Calculated properties

Chlorine on the phosphorus site in cubic indium phosphide in F-43m, no. 216 (neutral, Cl relaxed off the site, like an interstitial beside a vacancy) was studied in DFT-HSE06 (remark: rough, as an atom is too loosely held to be harmonic), where its Cl–In bond-stretching force constant k (2 closest In among the neighbours of Cl and of its original site) equals 2.7 eV/Å² and its k<sub>stretch</sub>(Cl–In) for the 3rd–4th closest In to Cl among those adjacent to it or to its initial site equals 0.7 eV/Å².